First-principles data

r2SCAN+U run on MnMgBi2O6 (C2/c) finished: bulk modulus B = 122 GPa
r²SCAN run on AlInAu (F-43m) finished: shear modulus of elasticity = 28 GPa, modulus of elasticity = 76 GPa
r²SCAN run on chromium titanium aluminum carbide (P63/mmc) finished: density = 5.04 g/cm^3, formation energy ΔEcp relative to the most competing phases = -10 meV/atom, cohesive energy of the solid = 5.51 eV/atom, D(EF) = 0.37 per eV per atom; vs experiment: density 5.04 g/cm³ (ceramic)
G₀W₀@r2SCAN run on HfTlSe2 (P-3m1) finished: Fermi-level band narrowing in r2SCAN-based single-shot GW = 0.00 %, width of the occupied bands in r²SCAN-based single-shot GW = 8.83 eV, G0W0 quasiparticle weight at the Fermi level (r2SCAN starting point) = 0.697
HSE run on Mg3Nb2O8 (C2/m) finished: calculated minimum direct band gap = 6.07 eV
r²SCAN run on reidite (zirconium orthosilicate) (I41/a) finished: ε_elec from r2SCAN = 4.23; vs experiment: ZrSiO4 (phase not stated): electronic permittivity 3.8 (from refractive index squared)
r²SCAN run on RuMgLaSrO6 (P21) (remark: without LO-TO splitting) finished: highest optical phonon frequency at Γ = 745 cm^-1
G0W0 with the Wannier-Mott model (from r2SCAN) run on ordered Mg0.2Zn0.8Se (P3m1) (remark: with the binding by the Wannier-Mott model) finished: calculated optical gap E_opt from G_0W_0 plus the Bethe-Salpeter equation = 2.78 eV, energy of the lowest-lying direct excitonic state at the G₀W₀+BSE level = 2.78 eV
HSE run on liberite (lithium beryllium silicate) finished: optical permittivity ε_opt = 2.63, lowest optical phonon frequency ω_opt(Γ) = 208 cm^-1, highest phonon frequency at Γ with the non-analytical term correction = 1076 cm^-1
r2SCAN+rVV10 run on VNa2KO4 (I-42m) finished: bulk modulus B = 50 GPa
r²SCAN run on BiTiRuO6 (P312) finished: κ-weighted median phonon MFP (r2SCAN, BTE, 300 K) = 8.1 nm, relative weight of four-phonon processes in the scattering of heat-conducting phonons at 300 K (r2SCAN Boltzmann transport) = 14.0 %
PBEsol, from the optical spectrum run on B2 nickel monoaluminide, wavelength: 555, thickness: 200 finished: Drude plasma frequency = 7.23 eV
r²SCAN run on HgTm4S2 (Cmcm) (remark: 4f moments left out) finished: net magnetization = 0.00 μB per atom
Boltzmann equation in the hybrid HSE06 run on Ni2AgTeO6 (P1) finished: HSE06 BTE fraction of phonon thermal conductivity arising from intermode tunneling at 300 K = 4.09 %, avg. phonon linewidth/frequency (300 K, BTE, HSE06) = 2.20 %
HSE run on AuSiP (R3m) finished: calculated minimum direct band gap = 1.59 eV
a model fitted to full electron-phonon transport (PBEsol, on bands fitted to HSE06's, with spin-orbit coupling) run on InMg2AgTe4 (I-42m) finished: optimal orientation-averaged n-type S²σ from a model fitted to full e-ph matrix elements = 7.6 μW/(cm K²)
r²SCAN run on Nb8La3O24 (C2/m) finished: bulk modulus B = 193 GPa
r²SCAN run on Sr2AuN (Cmcm) finished: degree of current spin polarization (negative when minority-spin dominated) = 0.00 %, ωp,min over all directions = 0.40 eV, maximum directional plasma frequency ωp,max = 1.08 eV, resistivity scaling figure of merit ρ0 × λ = 235.4 10⁻¹⁶ Ω m², product of bulk resistivity and mean free path along the most favourable axis = 156.2 10⁻¹⁶ Ω m², worst-axis ρλ product = 768.7 10⁻¹⁶ Ω m²
r²SCAN run on NdK3Sb2O6 (P-3m1) finished: bulk modulus B = 42 GPa
HSE run on ScCu3S3 (R-3) finished: net magnetization = 0.00 μB per atom
r²SCAN run on Cr2AgYO8 (I-4) finished: net magnetization = 0.00 μB per atom
Meep, on r2SCAN+rVV10 with the gap of HSE06 run on Cd4Se3S (Pmn21), gap: HSE06, wavelength: 248, period: 100, width: 30, height: 300 (remark: a lower bound) finished: WGP ER (λ = 248 nm) = 62.0 dB
r²SCAN run on ordered In0.5Ga0.5N (Pna21) finished: shear modulus of elasticity = 80 GPa, modulus of elasticity = 208 GPa
HSE run on chalcopyrite ZnSiAs2 (I-42d) finished: calculated minimum direct band gap = 1.74 eV; vs experiment: smallest direct gap 2.13 eV (chalcopyrite, 298 K)